DFT results

rev-vdW-DF2//r2SCAN+rVV10 predicts that the reaction [C2H5O]* + Hf(NMe2)4 → NMe2* + [C2H5O]Hf(NMe2)3 (Hf(NMe2)4 = tetrakis(dimethylamido)hafnium) at a full inhibitor layer of ethanol (bound by EtOH + OH* → C2H5O* + H2O; 5.7 per nm²), less one molecule per cell, on wurtzite CoO(0001) with 5.7 bridging OH per nm² (a model of cobalt's native oxide) (1.40 nm² cell) (remark: not checked against measurements; from a constrained structure, not a true saddle; this method nearly closes the oxide's gap) has an apparent activation energy relative to the separated reactants of 0.70 eV and an activation energy Ea referenced to the adsorbed state of 1.25 eV. transition-state theory on HSE06-D3(BJ)//r2SCAN+rVV10 gives tricarbonyl(trimethylenemethane)ruthenium adsorbed on a full inhibitor layer of phenol (bound by phenol + OH* → C6H5O* + H2O; 4.1 per nm²), less one molecule per cell, on amorphous SiO2 with 4.1 OH per nm² (1.45 nm² cell) (remark: not checked against measurements; one patch of a glass that a learned potential made; the slab has a lower form; with estimated vibrations) an activation energy of non-dissociative desorption at 250 °C (Arrhenius) of 0.56 eV, a log10 of the rate coefficient for molecular desorption in s⁻¹ at 150 °C of 10.9, a log10 of the rate coefficient for molecular desorption in s⁻¹ at 250 °C of 12.2 and a log10 of the rate coefficient for molecular desorption in s⁻¹ at 350 °C of 13.0. r2SCAN+rVV10 gives tetrakis(dimethylamido)hafnium adsorbed on H-terminated Ge(100)-(2×1), one H per surface dimer atom (slab cell with a surface area of 1.28 nm²) an adsorption-induced dipole moment per cell, positive if its positive end points away from the surface of 0.17 e Å, a ΔZPE for adsorption of 0.02 eV and a harmonic-limit adsorption entropy at 250 °C, 1 bar of -213 J/(mol K). r2SCAN+rVV10 gives the reaction CoCp2 → C10H9Co* + H* (by C-H scission; CoCp2 = bis(cyclopentadienyl)cobalt) at a full inhibitor layer of acetylacetone (enol) (bound by Hacac → C5H7O2* + ½ H2; 2.5 per nm²) on bare Ru(0001) (1.57 nm² cell) (remark: not checked against measurements; an unconfirmed saddle; the inhibitors move aside, over an unknown barrier) an apparent activation energy relative to the separated reactants of -0.03 eV, an activation energy Ea referenced to the adsorbed state of 0.86 eV and a TS energy on the inhibited surface relative to that on the uninhibited surface, each at its best site of 1.58 eV. transition-state theory on optB88-vdW//r2SCAN+rVV10 predicts that the reaction Ru(dmbd)(CO)3 → Ru(dmbd)(CO)2* + CO (Ru(dmbd)(CO)3 = tricarbonyl(2,3-dimethylbutadiene)ruthenium) on a-Si₂N₂O (NH₂: 1.7 nm⁻², OH: 3.4 nm⁻², NH: 3.4 nm⁻²) (surface cell area 1.18 nm², p = 10 Pa) (remark: r2SCAN+rVV10 missed its lab check on sticking probabilities; its edge-sharing tetrahedra may be unusually reactive; one patch of a glass that a learned potential made; the slab has a lower form) has a log10 of the net turnover frequency in s⁻¹ at 150 °C, neglecting competing reactions of -10.1, a log10 of the net turnover frequency in s⁻¹ at 250 °C, neglecting competing reactions of -8.5, a log10 of the net turnover frequency in s⁻¹ at 350 °C, neglecting competing reactions of -7.3 and a log10 of the net turnover frequency in s⁻¹ at 450 °C, neglecting competing reactions of -6.5. transition-state theory on rev-vdW-DF2//r2SCAN+rVV10 gives the reaction MoF6 → MoF5* + F* on TiN(111), with a full layer of NH in the places of the next N (0.93 nm² cell, gas at 10 Pa) (remark: this method missed its lab check on sticking probabilities; a structure isn't fully relaxed) a log10 of the reverse rate constant in s⁻¹ at 250 °C of 4.4. transition-state theory on HSE06-D3(BJ)//r2SCAN+rVV10 predicts that the reaction Ru(dmbd)(CO)3 → Ru(dmbd)(CO)2* + CO (Ru(dmbd)(CO)3 = tricarbonyl(2,3-dimethylbutadiene)ruthenium) on dimerized Si(100)-(2×1) slab bearing one OH per dimer along one side of the row and one H per dimer along the other (surface cell area 1.18 nm², p = 10 Pa) (remark: not checked against measurements; with estimated vibrations) has an Arrhenius-form activation energy for release of the gaseous product from the surface at 250 °C of 0.09 eV and a base-10 logarithm of the product desorption rate constant in s⁻¹ at 250 °C of 12.4. transition-state theory on optB88-vdW//r2SCAN+rVV10 predicts that the reaction [C8H18O3P]* + Mo(CO)6 → [C8H18O3P]Mo(CO)5* + CO at a full inhibitor layer of octylphosphonic acid (bound by OctPO3H2 → PC8H18O3* + ½ H2; 5.9 per nm²) on bare Mo(110) surface (surface cell area 1.54 nm², p = 10 Pa) (remark: not checked against measurements; from a constrained structure, not a true saddle; the final products' energy is unknown; with estimated vibrations) has a log10 of the net turnover frequency in s⁻¹ at 150 °C, neglecting competing reactions of -142.4, a log10 of the net turnover frequency in s⁻¹ at 250 °C, neglecting competing reactions of -115.8 and a log10 of the net turnover frequency in s⁻¹ at 350 °C, neglecting competing reactions of -97.8. rev-vdW-DF2//r2SCAN+rVV10 gives the reaction HfCl4 → HfCl3* + Cl* at a full inhibitor layer of thiophene (bound by thiophene → C4H3S* + ½ H2; 4.7 per nm²) on bare Cu(111) surface (slab cell with a surface area of 1.48 nm²) (remark: not checked against measurements; the inhibitors move aside, over an unknown barrier) an apparent activation energy relative to the separated reactants of 0.93 eV, an activation energy Ea referenced to the adsorbed state of 1.27 eV, a TS energy on the inhibited surface relative to that on the uninhibited surface, each at its best site of 1.57 eV and a ΔE_rxn (separated reactants → adsorbed products) of 0.89 eV. transition-state theory on optB88-vdW//r2SCAN+rVV10 predicts that the reaction Hf(NMe2)4 → C8H23HfN4* + H* (by C-H scission; Hf(NMe2)4 = tetrakis(dimethylamido)hafnium) at a full inhibitor layer of butanethiol (bound by BuSH → C4H9S* + H*; 5.1 per nm²) on bare C54-TiSi2(001) (1.57 nm² cell, gas at 10 Pa) (remark: not checked against measurements; a higher saddle may lie on the way; a product has no bond to the surface, and might desorb; an unconfirmed saddle; the slab has a lower form; with estimated vibrations) has a log10 of the reverse rate constant in s⁻¹ at 250 °C of 0.6. transition-state theory on optB88-vdW//r2SCAN+rVV10 predicts that the reaction O-H* + MoF6 → O-MoF5* + HF on GaN(0001) with 3/4 ML OH and 1/4 ML H₂O on the top-layer Ga atoms (surface cell area 1.05 nm², p = 10 Pa) (remark: r2SCAN+rVV10 missed its lab check on sticking probabilities; a higher saddle may lie on the way; includes a surface proton's move; the polar slab has an unscreened field; the slab has a lower form) has an Arrhenius activation energy of the surface reaction starting from the adsorbed state at 250 °C of 0.53 eV and a log10 of the rate constant from the adsorbed state in s⁻¹ at 250 °C of 8.7. r2SCAN+rVV10 predicts that tetrakis(dimethylamido)hafnium adsorbed on bare Rh(111) surface (slab cell with a surface area of 0.99 nm²) (remark: crowded by its periodic images; r2SCAN+rVV10's magnetism here may be an artefact) has an adsorption-induced dipole moment per cell, positive if its positive end points away from the surface of 1.01 e Å, a ΔΦ of -1.87 eV, a ΔZPE for adsorption of 0.05 eV and a harmonic-limit adsorption entropy at 250 °C, 1 bar of -301 J/(mol K). transition-state theory on optB88-vdW//r2SCAN+rVV10 predicts that Mo(CO)6 adsorbed on amorphous HfO2 with 6.7 F per nm² (1.19 nm² cell) (remark: not checked against measurements; includes a rearrangement of the surface; one patch of a glass that a learned potential made; the slab has a lower form) has an activation energy of non-dissociative desorption at 250 °C (Arrhenius) of 0.82 eV, a log10 of the rate coefficient for molecular desorption in s⁻¹ at 150 °C of 7.8, a log10 of the rate coefficient for molecular desorption in s⁻¹ at 250 °C of 9.7, a log10 of the rate coefficient for molecular desorption in s⁻¹ at 350 °C of 11.0 and a log10 of the rate coefficient for molecular desorption in s⁻¹ at 450 °C of 11.8. r2SCAN+rVV10 gives the reaction HfCp(NMe2)3 → Hf(C5H5)(NMe2)2* + NMe2* (HfCp(NMe2)3 = (cyclopentadienyl)tris(dimethylamido)hafnium) on bare cubic TaN(100), distorted (1.54 nm² cell) (remark: a structure isn't fully relaxed; the ideal slab's distortion is peculiar to this cell) a QTAIM charge of the reacting Ta atom at the transition state of 1.81 e and a QTAIM charge of the reacting Hf atom at the transition state of 2.13 e. transition-state theory on optB88-vdW//r2SCAN+rVV10 gives the reaction Ge-H* + RuO4 → Ge-(RuO4·H)* on Si₀.₅Ge₀.₅(100) carrying OH on the Si and H on the Ge of each dimer, alternately on either side of the row (surface cell area 1.22 nm², p = 10 Pa) (remark: r2SCAN+rVV10 missed its lab check on sticking probabilities; a lower, reacted state exists; its electronic state is in doubt; one random arrangement of the alloy) a log10 of the reverse rate constant in s⁻¹ at 250 °C of -6.3 and a log10 of the reaction probability per impingement at T = 250 °C of 0.0. r2SCAN+rVV10 predicts that the reaction SiH3(NSi2H6) → SiH2(NSi2H6)* + H* at a full inhibitor layer of aniline (bound by aniline → C6H6N* + ½ H2; 2.7 per nm²) on bare W(110) surface (slab cell with a surface area of 1.48 nm²) (remark: the inhibitors move aside, over an unknown barrier) has a QTAIM charge of the reacting W atom at the transition state of 0.20 e, a QTAIM charge of the reacting Si atom at the transition state of 1.52 e and a QTAIM charge of the reacting H atom at the transition state of -0.36 e. r2SCAN+rVV10 predicts that tricarbonyl(trimethylenemethane)ruthenium adsorbed on hydroxylated rutile SnO2(110), with 4.7 terminal OH and 4.7 bridging OH per nm² (1.29 nm² cell) (remark: sensitive to the slab's thickness) has a minimum interatomic distance between C of the adsorbed molecule and H of the substrate surface of 2.52 angstrom and a q_Bader of the adsorbed molecule of 0.00 e. transition-state theory on optB88-vdW//r2SCAN+rVV10 gives tetrakis(dimethylamido)hafnium adsorbed on bare tetragonal W₂N(001), β-Mo₂N-type (surface cell area 1.46 nm², p = 10 Pa) (remark: not checked against measurements; its electronic state is in doubt; the slab has a lower form) a log10 of the equilibrium site occupancy (fraction of sites) by the intact molecule at 250 °C, neglecting reactions of 0.0. transition-state theory on HSE06-D3(BJ)//r2SCAN+rVV10 gives the reaction Mo(PhEt)2 → Mo(PhEt)* + PhEt (Mo(PhEt)2 = bis(ethylbenzene)molybdenum) on hydrogen-terminated 4H-SiC(0001) surface with one H bonded to each topmost Si (surface cell area 0.98 nm², p = 10 Pa) (remark: r2SCAN+rVV10 missed its lab check on sticking probabilities; a lower path may exist; crowded by its periodic images; on the hexagonally stacked one of this polytype's two terraces) an Arrhenius activation energy of the surface reaction starting from the adsorbed state at 250 °C of 2.16 eV and a log10 of the rate constant from the adsorbed state in s⁻¹ at 250 °C of -7.7. r2SCAN+rVV10 gives Mo(CO)6 adsorbed on hydroxylated (0001) surface of hexagonal La₂O₃ with 10.0 OH groups per nm² (slab cell with a surface area of 1.20 nm²) (remark: a lower, reacted state exists; the slab has a lower form; the surface has many forms, and lower ones may exist) an adsorption-induced dipole moment per cell, positive if its positive end points away from the surface of -0.08 e Å and a ΔZPE for adsorption of 0.02 eV. transition-state theory on optB88-vdW//r2SCAN+rVV10 predicts that HfCl4 adsorbed on a full inhibitor layer of trimethoxy(propyl)silane (bound by Si(nPr)(OMe)3 + H* → SiC5H13O2* + CH4O; 2.0 per nm²) on OH-terminated a-WO₃ (4.1 OH/nm²) as a model for tungsten native oxide (slab cell with a surface area of 1.46 nm²) (remark: not checked against measurements; one patch of a glass that a learned potential made; with estimated vibrations) has an activation energy of non-dissociative desorption at 250 °C (Arrhenius) of 0.92 eV, a log10 of the rate coefficient for molecular desorption in s⁻¹ at 150 °C of 6.6, a log10 of the rate coefficient for molecular desorption in s⁻¹ at 250 °C of 8.8 and a log10 of the rate coefficient for molecular desorption in s⁻¹ at 350 °C of 10.2. transition-state theory on rev-vdW-DF2//r2SCAN+rVV10 predicts that H2 adsorbed on Cu2O(100) with 5.6 bridging OH per nm² (a model of copper's native oxide), carrying the product of O-H* + Ru(EtCp)(dmpd) → O-Ru(EtCp)* + Hdmpd (1.43 nm² cell, gas at 10 Pa) (remark: not checked against measurements; the precursor's own reaction is doubtful) has a log10 of the equilibrium site occupancy (fraction of sites) by the intact molecule at 250 °C, neglecting reactions of -7.9. transition-state theory on HSE06-D3(BJ)//r2SCAN+rVV10 gives MoCl5 adsorbed on a full inhibitor layer of trimethoxy(phenyl)silane (bound by SiPh(OMe)3 + H* → SiC8H11O2* + CH4O; 1.8 per nm²) on amorphous Al₂O₃ with 7.2 OH/nm² (surface cell area 1.11 nm², p = 10 Pa) (remark: not checked against measurements; one patch of a glass that a learned potential made; the slab has a lower form; with estimated vibrations) a log10 of the equilibrium site occupancy (fraction of sites) by the intact molecule at 400 °C, neglecting reactions of -7.0. optB88-vdW//r2SCAN+rVV10 gives the reaction hexyne → C6H10* (in which the surface's O-H bond parts; hexyne = 3-hexyne) on disordered RuO2 layer on Ru(0001), with 3.8 OH per nm² (a model of ruthenium's native oxide) (1.57 nm² cell) (remark: r2SCAN+rVV10 missed its lab check on barriers; its electronic state is in doubt; one patch of a glass that a learned potential made; the saddle covers only part of the step) an activation energy Ea referenced to the adsorbed state of 0.82 eV and an apparent activation energy relative to the separated reactants of -0.41 eV.